DFT results

r2SCAN with HSE06 band edges predicts that a Vac$_{\mathrm{Zr}}$ center in tetragonal Ba$_3$Zr$_2$O$_7$ in I4/mmm, #139 (remark: further charges may be stable) has a zero phonon line (electron capture at charge -3) of 2.74 eV, a relaxation energy (electron capture at charge -3) of 0.85 eV, a mean phonon energy (electron capture at charge -3) of 37 meV, a lower bound on the Huang Rhys factor (electron capture at charge -3) of 23.0, a classical barrier to nonradiative capture (electron capture at charge -3) of 1.05 eV and an emission peak if radiative (electron capture at charge -3) of 1.89 eV.
r²SCAN gives a (01$\bar{1}$2) slab of rhombohedral La$_4$Ti$_3$O$_{12}$ in R$\bar{3}$, #148 (O termination above Ti, from the bulk band edges) an ionization potential of 6.3 eV.
r2SCAN+rVV10 with HSE06 band edges gives a N$_{\mathrm{P}}$ center in monoclinic In$_3$AsP$_2$ in Cc, #9 (Wyckoff 4a (0.38, 0.42, 0.13), at the chemical potential limit that most favors the defect) a formation energy with Fermi level in mid gap of 1.47 eV.
r²SCAN predicts that a neutral Ge vacancy in Zn2SnGeN4 in I-4 (Ge-rich) has a change of net moment of 0.0 μB.
r2SCAN with HSE06 band edges predicts that a F$_{\mathrm{O}}$ center in monoclinic Pb$_4$O(BO$_3$)(PO$_4$) in P2$_1$/c, #14 (4e site at (0.21, 0.72, 0.16), most favorable growth conditions for the defect) (remark: further charges may be stable) has a formation energy with Fermi level in mid gap of -0.03 eV.
r2SCAN with HSE06 band edges predicts that Ca on W's site in Ca3WO6 in R-3 (site 3b at 0 0 0.5) (remark: further charges may be stable) has a transition level above valence band (0/-2) of 2.05 eV, a transition level below conduction band (0/-2) of 2.83 eV, a transition level above valence band (-3/-4) of 3.25 eV and a transition level below conduction band (-3/-4) of 1.62 eV.
r²SCAN gives the (103) surface of GdRu2P2 in I4/mmm (ending in Ru over P) a work function of 3.9 eV.
r2SCAN on a learned potential's paths gives O diffusion via vacancies in triclinic Hf$_3$TiO$_8$ in P$\bar{1}$, #2 (ion charge: -2, path: the easiest) a migration barrier of 0.82 eV.
r²SCAN predicts that a (110) slab of monoclinic Cu$_2$Ga$_2$TeSe$_3$ in C2, #5 (Te termination above Ga, from the bulk band edges) has an electron affinity of 4.3 eV.
r2SCAN+rVV10 with HSE06 band edges predicts that a F$_{\mathrm{Se}}$ center in orthorhombic CsTbZnSe$_3$ in Cmcm, #63 (Wyckoff site 8f, x = 0, y = 0.38, z = 0.56) (remark: 4f levels left out) has a transition level above valence band (+1/-1) of 2.08 eV and a transition level below conduction band (+1/-1) of 0.91 eV.
r²SCAN predicts that a (10$\bar{1}$1) slab of rhombohedral HgMo$_6$S$_8$ in R$\bar{3}$, #148 (half a layer of Hg termination above S) has a work function of 4.8 eV.
r²SCAN gives N-vacancy-assisted migration of N-site F in wurtzite gallium mononitride (q=+3) (remark: The guest and the vacancy have formal charges of one sign, so they may repel, and be kept together only by the definition) a migration barrier (within the (0 0 1) plane) of 3.35 eV, a top of the highest hop in which the guest moves of 3.02 eV and a upper bound on the migration barrier (in all three dimensions) of 4.10 eV.
r2SCAN+U predicts that a (010) slab of orthorhombic BaMn$_2$O$_3$ in Immm, #71 (BaMn$_2$O$_3$ termination above BaMn$_2$O$_3$) has an outer atoms move out from slab middle (Ba) of -0.11 Å and an outer atoms move out from slab middle (Mn) of -0.04 Å.
HSE predicts that a (111) slab of rock-salt caesium hydride in Fm$\bar{3}$m, #225 (half a layer of Cs termination above H, from the bulk band edges) has an electron affinity of -0.9 eV.
r²SCAN gives a (100) slab of tetragonal W$_5$Ge$_3$ in I4/mcm, #140 (W termination above Ge) an outer atoms move out from slab middle (W) of -0.42 Å.
r²SCAN predicts that a (0001) slab of hexagonal Ti$_3$N in P6$_3$22, #182 (half a layer of N termination above 3 Ti) has an outer atoms move out from slab middle (N) of -0.29 Å.
r²SCAN predicts that a (1114) slab of tetragonal La$_3$Ni$_4$P$_4$O$_2$ in I4/mmm, #139 (Ni$_2$P (out of LaNi$_2$P) termination above P, La (out of LaO$_2$), Ni$_2$P (out of LaNi$_2$P) and P and, on the other side, La (out of LaNi$_2$P) termination above 2 O (out of LaO$_2$), LaNi$_2$P, P, La (out of LaNi$_2$P) and LaO$_2$) has a mean tensile surface stress averaged over directions of 0.3 N/m.
r2SCAN+U gives a (001) slab of monoclinic CePO$_4$ (cerous phosphate) in P2$_1$/c, #14 (O termination above 2 O) an outer atoms move out from slab middle (O) of -0.03 Å.
HSE gives a (100) slab of tetragonal Sr$_4$Sn$_3$O$_{10}$ in I4/mmm, #139 (Sr$_4$Sn$_3$O$_{10}$ termination above Sr$_4$Sn$_3$O$_{10}$, from the bulk band edges) an ionization potential of 5.7 eV.
r²SCAN predicts that a (10$\bar{1}$1) slab of trigonal Co$_2$Ni$_7$ in P$\bar{3}$1m, #162 (half a layer of Ni termination above CoNi$_2$) has a moment within spheres of topmost atoms (Ni) of 0.87 μB and a moment within spheres of topmost atoms (Co) of 2.09 μB.
r2SCAN with HSE06 band edges gives a Va$_{\mathrm{Zn}}$ center in orthorhombic Zn$_2$VN$_3$ in Cmc2$_1$, #36 (remark: further charges may be stable) a transition level above valence band (+4/+3) of 0.70 eV, a transition level below conduction band (+4/+3) of 1.65 eV, a transition level above valence band (+3/-2) of 0.76 eV and a transition level below conduction band (+3/-2) of 1.58 eV.
r²SCAN predicts that trigonal Ba$_2$InRuO$_6$ in P$\bar{3}$m1, #164 has a formation energy of -2.2 eV per atom.
r2SCAN+rVV10 gives a (001) slab of triclinic C$_6$H$_3$B$_3$F$_9$K$_3$ in P$\bar{1}$, #2 (F termination above F and B) a tensile surface stress averaged over directions of 0.2 N/m.
r2SCAN with HSE06 band edges gives a Li$_{\mathrm{Mg}}$ center in tetragonal MgGeN$_2$ (magnesium germanium nitride) in I$\bar{4}$2d, #122 (in equilibrium with the competing phases the host would decompose into) (remark: further charges may be stable) a formation energy with Fermi level in mid gap of 1.51 eV.
r²SCAN predicts that tin dissolved at low concentration in D03 Fe$_3$Co (remark: it replaces Co) has a heat of solution at saturation of 0.77 eV and a change of volume of 8.9 Å³ per solute atom.
HSE predicts that a Cu$_{\mathrm{i}}$-Al$_{\mathrm{Hf}}$ pair in monoclinic hafnium(IV) oxide has a transition level above valence band (+3/+2) of 0.20 eV, a transition level below conduction band (+3/+2) of 5.48 eV, a transition level above valence band (+2/+1) of 0.91 eV, a transition level below conduction band (+2/+1) of 4.78 eV, a transition level above valence band (+1/0) of 2.82 eV and a transition level below conduction band (+1/0) of 2.87 eV.
r2SCAN+rVV10 with HSE06 band edges predicts that C on As's site in Ba2GeAs2 in P21/c (site 4e at 0.24 0.6 0.66, in the growth that favours it most) (remark: further charges may be stable) has a formation energy with Fermi level in mid gap of 3.09 eV.
HSE predicts that a Sr$_{\mathrm{Rb}}$ center in monoclinic Rb$_2$SrThS$_4$ in P2/m, #10 (atomic position 1e: 0.5, 0.5, 0) (remark: further charges may be stable) has a transition level above valence band (+1/0) of 3.09 eV and a transition level below conduction band (+1/0) of 0.11 eV.
r2SCAN with HSE06 band edges predicts that P on Si's site in SrHfSi3O9 in P-6c2 has a transition level above valence band (+1/-1) of 5.04 eV and a transition level below conduction band (+1/-1) of 1.51 eV.
r2SCAN+rVV10 gives a (10$\bar{1}$) slab of monoclinic MnTe$_2$S$_6$ in C2/m, #12 (half a layer of S termination above half a layer of Te, half a layer of S, half a layer of Mn, half a layer of S, half a layer of Te, half a layer of S and S, from the bulk band edges) an ionization potential of 5.2 eV.
HSE predicts that Si on Ga's site next to interstitial H in β-Ga2O3 in C2/m has a binding energy (positive if they attract) (Si_Ga(+1) + H_i(+1) → Si_Ga–H_i(+2)) of -0.30 eV and a binding energy (positive if they attract) (Si_Ga(+1) + H_i(+1) + 2 e⁻ → Si_Ga–H_i(0)) of 0.08 eV.
HSE predicts that a (110) slab of monoclinic Ca$_2$Sb$_2$O$_2$Se$_3$ in C2/m, #12 (Se termination above SbO, from the bulk band edges) has an electron affinity of 3.7 eV.